Calculated properties

Sr12Ca4BiAs3Te10 (space group Pm); r2SCAN+rVV10; theoretical density 4.56 g/cm^3; formation energy ΔE_cp relative to the most competing phases 13 meV/atom; E_coh 4.09 eV per atom